hybrid DFT (HSE06) gives an Al vacancy defect in α-cuprous tetrachloroaluminate (remark: further charges may be stable) a (-/2-) double acceptor level above the valence band of 1.17 eV, a (-/2-) double acceptor level below the conduction band of 3.32 eV, a (2-/3-) triple acceptor level above the valence band of 4.16 eV and a (2-/3-) triple acceptor level below the conduction band of 0.33 eV.
r2SCAN+rVV10 with HSE06 band edges predicts that Al at the Te position in F2O3Te2 (P-1, #2) (site 2i at 0.12 0.4 0.22) (remark: further charges may be stable) has a (0/-) acceptor level above the valence band of 1.38 eV and a (0/-) acceptor level below the conduction band of 3.28 eV.
r2SCAN+rVV10 with HSE06 band edges gives antisite Cd on the Te sublattice in magnesium cadmium telluride MgCdTe2 (Pmn2_1, #31) (site 2a at 0 0.08 0.37) (remark: further charges may be stable) a (2+/0) transition level above the valence band of 1.20 eV, a (2+/0) transition level below the conduction band of 1.15 eV, a (0/-) acceptor level above the valence band of 1.99 eV and a (0/-) acceptor level below the conduction band of 0.36 eV.
PBE0 predicts that a pair made of an Al vacancy defect and Y at the Al position in α-aluminum(III) oxide (R-3c, #167) (remark: the host may rearrange around Y_Al–v_Al(+3); Y_Al–v_Al(+2) can rearrange into a lower defect; the host may rearrange around Y_Al–v_Al(+2); Y_Al–v_Al can rearrange into a lower defect) has a (3+/2+) triple donor level above the valence band of 0.46 eV.
hybrid DFT (HSE06) gives Tm at the Cd position in copper cadmium gallium sulfide CuCdGaS3 (Cm, #8) (remark: 4f levels left out) a (+/0) donor level above the valence band of 1.39 eV and a (+/0) donor level below the conduction band of 0.02 eV.
r2SCAN with HSE06 band edges predicts that Sc on Ca's site in CaSc2S4 (Pnma) has a (+/0) donor level above the valence band of 1.94 eV and a (+/0) donor level below the conduction band of 0.33 eV.
hybrid DFT (HSE06) gives a pair made of Ta at the Hf position and S at the O position in monoclinic hafnium(IV) oxide (P2_1/c, #14) (remark: the host may rearrange around S_O–Ta_Hf(+7); S_O–Ta_Hf(+7) may not be converged; S_O–Ta_Hf(+5) may not be converged; the host may rearrange around S_O–Ta_Hf(+5); a level of S_O–Ta_Hf may be missing) a (7+/5+) transition level above the valence band of 0.81 eV and a (7+/5+) transition level below the conduction band of 4.88 eV.
hybrid DFT (HSE06) gives a native Ba interstitial in barium aluminum sulfide BaAl4S7 (Pmn2_1, #31) (remark: further charges may be stable) a (2+/+) double donor level above the valence band of 3.22 eV, a (2+/+) double donor level below the conduction band of 0.93 eV, a (+/0) donor level above the valence band of 3.47 eV and a (+/0) donor level below the conduction band of 0.68 eV.
r2SCAN with HSE06 band edges gives a Ca vacancy defect in calcium pyrotantalate (C2/m, #12) a (-/2-) double acceptor level above the valence band of 1.97 eV and a (-/2-) double acceptor level below the conduction band of 4.28 eV.
hybrid DFT (HSE06) predicts that O on Cl's site in SrSn2Cl6·5H2O (C2/c) (site 8f at 0.14 0.17 0.96) has a (+/-) transition level above the valence band of 1.56 eV and a (+/-) transition level below the conduction band of 3.26 eV.
r2SCAN with HSE06 band edges gives vanadium at the Cu position in delafossite copper indium oxide (R-3m, #166) (remark: further charges may be stable) a (2+/+) double donor level above the valence band of 0.51 eV and a (2+/+) double donor level below the conduction band of 1.17 eV.
hybrid DFT (HSE06) gives interstitial H in Li2CaGeO4 (I-42m) a (+/-) transition level above the valence band of 4.42 eV and a (+/-) transition level below the conduction band of 1.75 eV.